DFT results

crystal; space group; functional; largest atomic moment [μB]; magnetisation [T]; size of the spin polarisation at Fermi level [%]; lead of parallel spins over the best other order [meV per magnetic atom]; measured
Zr3NbMoMnGe3; Imm2, No. 44; r2SCAN; 3.69; 0.01; 7; -38; -
Mn3AlC; Pm-3m; r2SCAN; 2.96; 0.00; 0.00; -16; ordered moment 1.25 μB (perovskite type, for Mn), saturation moment per atom 0.756 μB